Calculated properties

- NbMo5 (P-3m1): PBEsol+DMFT largest persistent d-electron local moment in the paramagnet 0.058 μB, highest instantaneous on-site magnetic moment of the d electrons 1.756 μB, quasiparticle mass enhancement factor m*/m$_{b}$ 1.097
- Fe6Ga2N (P4/mmm), +0.8% biaxial strain in the (001) plane: SevenNet-l3i5 (machine-learned potential) E(ε) − E(0) 0.827 meV/atom, average in-plane stress (σ$_{xx}$ + σ$_{yy}$)/2 (tensile > 0) 1.462 GPa
- tetragonal CoNiSi$_{2}$V$_{2}$ (P-4m2), ε$_{biax}$ = -1% in the (001) plane: DFT-PBEsol (remark: doubtful) spin polarisation of the electronic states near the Fermi level 17.75 %
- monoclinic AgAuBr$_{5}$ (C2/m), ε$_{biax}$ = +1.6% in the (100) plane: HSE06+D3(BJ) calculated E$_{g}$ 0.0 eV
- MgTi4Co5 (P4/mmm): DFT (LDA) E$_{form}$ -0.4 eV/atom
- cubic Fe$_{3}$Si (Fm-3m), [001] axis strained by +2.4%, remaining dimensions unchanged: PBEsol+DMFT calculated E$_{g}$ 0.0 eV [measured: unstrained Fe3Si (Fm-3m): band gap 0 eV (metallic, no gap)]
- tetragonal CsAuBr3 perovskite (I4/mmm): revTPSS hole effective mass (harmonic mean over directions) 0.184 m_e
- hexagonal AgCuLi$_{3}$Y$_{3}$Zn (P-6): DFT-r2SCAN cell volume per atom 21 Å³ per atom
- trigonal CaK$_{2}$Se$_{2}$ (P-3m1), ε$_{biax}$ = +0.8% in the (10-10) plane: DFT-HSE06 cell volume per atom 32 Å³ per atom
- triclinic CsGeS$_{5}$Ta (P-1): DFT-PBEsol (remark: doubtful) effective mass of electrons 0.48 m_e
- tetragonal CoMgMnPt (P-42m), ε$_{biax}$ = -1% in the (100) plane: MACE-MPA-0 (machine-learned potential) E(ε) − E(0) 0.447 meV/atom, average in-plane stress (σ$_{xx}$ + σ$_{yy}$)/2 (tensile > 0) -0.464 GPa
- C24H16N2 (P21/c): rVV10 (remark: doubtful: the cell isn't fully relaxed) calculated E$_{g}$ 1.7 eV
- tetragonal GeIn$_{4}$Sb$_{2}$Se (I-42m): DFT-PBEsol E$_{form}$ -0.1 eV/atom
- cubic Ba$_{2}$CdO$_{6}$Re (Fm-3m): DFT-PBEsol cell volume per atom 14 Å³ per atom
- rhombohedral Co$_{2}$Fe$_{3}$Sn$_{3}$ (R3m), pressure: 3 GPa: DFT-r2SCAN total magnetic moment per atom 0.9 μB per atom
- orthorhombic Cs$_{2}$PbTe$_{2}$ (Ibam), ε$_{biax}$ = +2.4% in the (001) plane: DFT-PBEsol E(ε) − E(0) 4.275 meV/atom, average in-plane stress (σ$_{xx}$ + σ$_{yy}$)/2 (tensile > 0) 0.562 GPa